DFT results

formula; symmetry; case; functional; result
ReNaN₂; P6₃/mmc, no. 194; -; r²SCAN+rVV10; formation energy -0.56 eV/atom
Hf2Zr2HgC3Bi2; P-3m1; (0001) surface; DFT-r2SCAN; surface energy 0.10 J/m2